{"formula": "Cs₂Cu₃VF₁₂", "sg": "C2/m, #12", "xc": "r2SCAN+U", "volume [Å³/atom]": 15.8}
{"formula": "Ca₃MgRh", "sg": "C2/m, #12", "xc": "DFT-r2SCAN", "average net Bader charge per Ca atom [e]": 1.18, "average net Bader charge per Mg atom [e]": -0.47, "average net Bader charge per Rh atom [e]": -3.05}
{"formula": "TaVMn₂", "sg": "P4/mmm, #123", "xc": "DFT-r2SCAN", "Ta 5d PDOS per atom integrated over occupied states": 4.1, "centre of gravity of the occupied Ta 5d states with respect to the Fermi energy [eV]": -2.99, "V 3d PDOS per atom integrated over occupied states": 3.9, "centre of gravity of the occupied V 3d states with respect to the Fermi energy [eV]": -2.32, "Mn 3d PDOS per atom integrated over occupied states": 6.0, "centre of gravity of the occupied Mn 3d states with respect to the Fermi energy [eV]": -2.01}
{"formula": "La₄Rh₃Pt", "sg": "Pmm2, #25", "xc": "DFT-r2SCAN", "absorption cross section per particle volume (C_abs/V) for a small sphere immersed in water, 400 to 700 nm [μm²/μm³]": 13, "absorption cross section per particle volume (C_abs/V) for a small sphere immersed in water, 700 to 1350 nm [μm²/μm³]": 4.3}
{"formula": "K6O3Cl", "sg": "P21/m", "xc": "r2SCAN+rVV10", "K 3p PDOS per atom integrated over occupied states": 6.0, "centre of gravity of the occupied K 3p states with respect to the Fermi energy [eV]": -13.14, "O 2p PDOS per atom integrated over occupied states": 5.2, "centre of gravity of the occupied O 2p states with respect to the Fermi energy [eV]": -0.70, "Cl 3p PDOS per atom integrated over occupied states": 5.7, "centre of gravity of the occupied Cl 3p states with respect to the Fermi energy [eV]": -3.46}
{"formula": "ScAlTeO₆", "sg": "P-31c, #163", "xc": "GW (G₀W₀@r2SCAN)", "theoretical energy gap [eV]": 6.31}
{"formula": "YAuBi₂", "sg": "P4/nmm, #129", "xc": "r2SCAN+rVV10", "absorption cross section per particle volume (C_abs/V) for a small sphere immersed in water, 400 to 700 nm [μm²/μm³]": 13, "absorption cross section per particle volume (C_abs/V) for a small sphere immersed in water, 700 to 1350 nm [μm²/μm³]": 3.6}
{"formula": "Y4HfIn5", "sg": "P4/mmm", "xc": "DFT-r2SCAN", "Y 4d partial density of states at the Fermi level per eV per Y atom": 0.54, "Hf 5d partial density of states at the Fermi level per eV per Hf atom": 0.77, "In 5s partial density of states at the Fermi level per eV per In atom": 0.055, "In 5p partial density of states at the Fermi level per eV per In atom": 0.18}
{"formula": "Rb3Cu2F7", "sg": "I4/mmm", "xc": "r2SCAN+U", "nearest-neighbour Cu–F distance [angstrom]": 1.89, "nearest-neighbour Rb–F distance [angstrom]": 2.82}
{"formula": "Ag2TaNbO6", "sg": "P21212", "xc": "DFT-r2SCAN", "heat of formation [eV atom⁻¹]": -2.15}
{"formula": "SnGeSiO₆", "sg": "P312, #149", "case": "recoil-free γ-ray resonance absorption by tin-119", "xc": "DFT-r2SCAN", "δ(Sn) relative to CaSnO₃ or SnO₂ [mm/s]": -0.02, "electric quadrupole splitting at the tin nucleus [mm/s]": 0.27, "EFG V_zz (Sn) [×10²¹ V/m²]": -3.20, "η_Q(Sn)": 0.00}
{"formula": "Ba₆SrCa₂", "sg": "Fmmm, #69", "xc": "DFT-r2SCAN", "mass density [g cm⁻³]": 3.01}
{"formula": "Sr₃Sn₂As₄", "sg": "C2/c, #15", "xc": "r2SCAN+rVV10", "K/G": 1.65, "speed of longitudinal sound waves [km/s]": 3.95, "transverse sound velocity [km/s]": 2.29, "average sound speed v_avg [km/s]": 2.54, "Debye temperature [K]": 244, "minimum lattice contribution to the thermal conductivity [W/(m·K)]": 0.49}
{"formula": "NaEuTi₂O₆", "sg": "Pmn2₁, #31", "xc": "DFT-r2SCAN", "theoretical energy gap [eV]": 0.51}
{"formula": "LaMn₂C₃", "sg": "Cmcm, #63", "xc": "DFT-r2SCAN", "volume [Å³/atom]": 13.1}
{"formula": "Ba₃Lu₂O₇", "sg": "I4/mmm, #139", "xc": "DFT-r2SCAN", "remark": "metallic, and in good metals electrons carry most of the heat", "K/G": 1.83, "speed of longitudinal sound waves [km/s]": 4.94, "transverse sound velocity [km/s]": 2.78, "average sound speed v_avg [km/s]": 3.09, "Debye temperature [K]": 360, "minimum lattice contribution to the thermal conductivity [W/(m·K)]": 0.89}